First-principles data

At the optPBE-vdW level, In6Ga2PNAs6 (P1) (remark: doubtful: it includes the strain energy of another functional's geometry) shows a ΔH_mix relative to In3GaNAs3 (Cm) and In3GaPAs3 (Cm) of 5.918 meV per atom.